Calculated properties

non-crystalline In-Zn oxide of metal composition In:Zn = 2:1, O atom (of a hydroxyl; neighbours In at 2.25 Å (which has 6 O), In at 2.29 Å (6 O), In at 2.30 Å (6 O); H at 0.983 Å; 0.98 Å from the defect) at interstitial H (charge +1; as a hydroxyl; nearest metals Zn at 2.4 Å, In at 2.5 Å, In at 2.6 Å, In at 2.7 Å and Zn at 2.8 Å), 1 eV broadening applied, energy calibrant: measured ZnO peak
functional: LAK with a full core hole on r²SCAN geometries
remark: not checked against measurements; a learned potential made the glass
peak cross-section of the O K-edge absorption (1st of 3 peaks): 1.45 Mb
peak cross-section of the O K-edge absorption (2nd of 3 peaks): 1.13 Mb
peak cross-section of the O K-edge absorption (3rd of 3 peaks): 0.34 Mb

amorphous phase of In-Ga-Zn-O with 3:1:2 cation stoichiometry, O atom (neighbours Ga at 1.95 Å (which has 5 O), Zn at 1.97 Å (4 O), In at 2.17 Å (6 O), In at 2.43 Å (6 O)), melt-quench model no. 2, without defects, 1 eV smearing, energy calibration from the experimental ZnO peak position
functional: r²SCAN with half a core hole
remark: not checked against measurements; a learned potential made the glass
peak cross-section of the O K-edge absorption (1st of 3 peaks): 1.19 Mb
peak cross-section of the O K-edge absorption (2nd of 3 peaks): 0.89 Mb
peak cross-section of the O K-edge absorption (3rd of 3 peaks): 0.38 Mb

Ga<sub>2</sub>O<sub>3</sub> in the amorphous phase, O atom (neighbours Ga at 1.87 Å (which has 4 O), Ga at 1.91 Å (4 O), Ga at 1.92 Å (3 O); 3.22 Å from the defect) at an O vacancy (charge 0; the missing O was bonded to 3 Ga; nearest metals Ga at 1.4 Å, Ga at 1.7 Å, Ga at 2.5 Å, Ga at 3.3 Å and Ga at 3.4 Å), 1 eV broadening applied, energy calibrant: measured ZnO peak
functional: r²SCAN with a full core hole
remark: not checked against measurements; a learned potential made the glass
peak cross-section of the O K-edge absorption (1st of 3 peaks): 0.85 Mb
peak cross-section of the O K-edge absorption (2nd of 3 peaks): 1.39 Mb
peak cross-section of the O K-edge absorption (3rd of 3 peaks): 0.39 Mb

amorphous In-Ga oxide (In:Ga = 3:1), O atom (neighbours Ga at 1.86 Å (which has 4 O), In at 2.05 Å (4 O), In at 2.37 Å (6 O); 2.42 Å from the defect) at an O vacancy (charge 0; the missing O was bonded to 2 In and 1 Ga; nearest metals In at 1.6 Å, Ga at 1.6 Å, In at 2.3 Å, In at 3.2 Å and Ga at 3.5 Å), 1 eV broadening, energy scale calibrated to ZnO's measured peak
functional: LAK with a full core hole on r²SCAN geometries
remark: not checked against measurements; a learned potential made the glass
peak cross-section of the O K-edge absorption (1st of 4 peaks): 0.52 Mb
peak cross-section of the O K-edge absorption (2nd of 4 peaks): 0.88 Mb
peak cross-section of the O K-edge absorption (3rd of 4 peaks): 0.75 Mb
peak cross-section of the O K-edge absorption (4th of 4 peaks): 0.61 Mb

amorphous phase of In-Ga-Zn-O with 2:1:3 cation stoichiometry, O atom (neighbours In at 2.12 Å (which has 6 O), In at 2.13 Å (6 O), In at 2.21 Å (6 O), In at 2.26 Å (6 O)), melt-quench model no. 7, without defects, 1 eV smearing, energy calibration from the experimental ZnO peak position
functional: LAK with a full core hole on r²SCAN geometries
remark: not checked against measurements; a learned potential made the glass
peak cross-section of the O K-edge absorption (1st of 3 peaks): 1.17 Mb
peak cross-section of the O K-edge absorption (2nd of 3 peaks): 0.79 Mb
peak cross-section of the O K-edge absorption (3rd of 3 peaks): 0.68 Mb

amorphous phase of In-Ga-Zn-O with 1:4:1 cation stoichiometry, O atom (neighbours Ga at 1.86 Å (which has 5 O), Ga at 1.87 Å (5 O), Ga at 1.94 Å (5 O); 2.64 Å from the defect) at an O vacancy (charge 0; the missing O was bonded to 1 In, 1 Ga and 1 Zn; nearest metals In at 2.3 Å, Zn at 2.3 Å, Ga at 2.6 Å, Ga at 2.6 Å and Zn at 3.2 Å), 1 eV broadening applied, energy calibrant: measured ZnO peak
functional: r²SCAN with a full core hole
remark: not checked against measurements; a learned potential made the glass; it may ionize in a larger cell; includes a lasting rearrangement of the glass
peak cross-section of the O K-edge absorption (1st of 3 peaks): 1.25 Mb
peak cross-section of the O K-edge absorption (2nd of 3 peaks): 0.55 Mb
peak cross-section of the O K-edge absorption (3rd of 3 peaks): 1.14 Mb

non-crystalline In-Zn oxide of metal composition In:Zn = 1:5, O atom (neighbours Zn at 1.99 Å (which has 4 O), Zn at 2.00 Å (4 O), Zn at 2.07 Å (4 O), In at 2.33 Å (6 O), In at 2.34 Å (6 O)), melt-quench model no. 5, without defects, 1 eV smearing, energy calibration from the experimental ZnO peak position
functional: LAK with a full core hole on r²SCAN geometries
remark: not checked against measurements; a learned potential made the glass
peak cross-section of the O K-edge absorption (1st of 4 peaks): 0.97 Mb
peak cross-section of the O K-edge absorption (2nd of 4 peaks): 0.90 Mb
peak cross-section of the O K-edge absorption (3rd of 4 peaks): 1.07 Mb
peak cross-section of the O K-edge absorption (4th of 4 peaks): 0.31 Mb

amorphous phase of In-Ga-Zn-O with 1:1:2 cation stoichiometry, O atom (neighbours Ga at 1.88 Å (which has 4 O), Zn at 1.97 Å (4 O), Zn at 1.99 Å (4 O), Zn at 2.13 Å (5 O)), melt-quench model no. 8, without defects, 1 eV smearing, energy calibration from the experimental ZnO peak position
functional: r²SCAN with half a core hole
remark: not checked against measurements; a learned potential made the glass
peak cross-section of the O K-edge absorption (1st of 3 peaks): 1.28 Mb
peak cross-section of the O K-edge absorption (2nd of 3 peaks): 1.09 Mb
peak cross-section of the O K-edge absorption (3rd of 3 peaks): 0.62 Mb

non-crystalline In-Ga oxide of metal composition In:Ga = 1:5, O atom (neighbours Ga at 1.86 Å (which has 4 O), Ga at 1.87 Å (4 O), In at 2.17 Å (6 O)), melt-quench model no. 8, without defects, 1 eV smearing, energy calibration from the experimental ZnO peak position
functional: r²SCAN with a full core hole
remark: not checked against measurements; a learned potential made the glass
peak cross-section of the O K-edge absorption (1st of 3 peaks): 0.98 Mb
peak cross-section of the O K-edge absorption (2nd of 3 peaks): 1.05 Mb
peak cross-section of the O K-edge absorption (3rd of 3 peaks): 0.39 Mb

non-crystalline In-Zn oxide of metal composition In:Zn = 5:1, mean spectrum of 8 random O atoms, melt-quench model no. 2, without defects, 1 eV smearing, energy calibration from the experimental ZnO peak position
functional: r²SCAN with half a core hole
remark: not checked against measurements; a learned potential made the glass
peak cross-section of the O K-edge absorption (1st of 2 peaks): 1.00 Mb
peak cross-section of the O K-edge absorption (2nd of 2 peaks): 0.77 Mb

amorphous In-Ga-Zn oxide (In:Ga:Zn = 3:2:1), O atom (neighbours Ga at 1.81 Å (which has 4 O), In at 2.14 Å (6 O), In at 2.21 Å (5 O); 3.12 Å from the defect) at an O vacancy (charge 0; the missing O was bonded to 1 In, 1 Ga and 2 Zn; nearest metals Ga at 1.7 Å, Zn at 2.0 Å, In at 2.4 Å, Zn at 2.5 Å and Ga at 3.2 Å), 1 eV broadening, energy scale calibrated to ZnO's measured peak
functional: LAK with a full core hole on r²SCAN geometries
remark: not checked against measurements; a learned potential made the glass
peak cross-section of the O K-edge absorption (1st of 3 peaks): 0.94 Mb
peak cross-section of the O K-edge absorption (2nd of 3 peaks): 0.88 Mb
peak cross-section of the O K-edge absorption (3rd of 3 peaks): 0.44 Mb

amorphous Ga-Zn oxide (Ga:Zn = 5:1), O atom (of a hydroxyl; neighbours Ga at 1.86 Å (which has 4 O), Ga at 1.90 Å (5 O); H at 0.983 Å; 0.98 Å from the defect) at interstitial H (charge +1; as a hydroxyl; nearest metals Ga at 2.4 Å, Ga at 2.6 Å, Ga at 2.6 Å, Ga at 2.8 Å and Ga at 3.4 Å), 1 eV broadening, energy scale calibrated to ZnO's measured peak
functional: LAK with a full core hole on r²SCAN geometries
remark: not checked against measurements; a learned potential made the glass; includes a lasting rearrangement of the glass
peak cross-section of the O K-edge absorption (the only peak): 1.53 Mb